Computed values

1. initially bare amorphous HfO2, then modified (added HCl: 5.0 per nm²), recoil ejection of HfCl3 from the surface, kick along the outward normal to the group HfCl3 as a whole with ligands that it shared with its neighbours, which has 3 Hf-O and 2 Cl-Hf bonds to the surface and whose Hf lies 2.27 Å below the highest atom, 1.19 nm² cell at 0 K: r2SCAN molecular dynamics (remark: not checked against measurements; may be off, as the trajectory didn't conserve energy well; a learned potential made the glass) estimated residual outward kinetic energy of HfCl3(OH) after escape, for a recoil energy of 11.77 eV 1.07 eV